## Li2PtGa [F-43m]
anisotropic Eliashberg theory in PBEsol results
anisotropic Eliashberg T_c: 0.3 K

## MoP [P-6m2]
anisotropic Eliashberg theory in PBEsol results
anisotropic Eliashberg T_c: 0.0 K

## Li2CuSi [F-43m]
anisotropic Eliashberg theory in PBEsol results
anisotropic Eliashberg T_c: 0.0 K

## Sc2MoC2N [P-3m1]
anisotropic Eliashberg theory in PBEsol results
anisotropic Eliashberg T_c: 17.6 K